DFT results

Calculations on a nanosheet of ordered Bi$_{2}$Te$_{1.5}$S$_{1.5}$ with PBE yield an energy of mixing from Bi2Te3 and Bi2S3 as such sheets of 41.79 meV/atom.
With PET-MAD-S 1.6+D3(BJ) (machine-learned potential), we obtain for a sheet of Bi4TeS5 an energy of mixing from Bi2Te3 and Bi2S3 as such sheets of 53.48 meV/atom.